compound  symmetry  theory  average volume per atom [Å³ per atom]
tetragonal ordered InAs0.5Sb0.5  P-4m2  DFT-LDA  30.6